Computed values

We ran PBEsol+DMFT on the (010) surface of BaAgCrTe3 (P21/m) (8.5 Å film) and found that its largest paramagnetic-state d-shell local moment at long times is 3.579 μB and its largest instantaneous d-shell magnetic moment is 3.784 μB.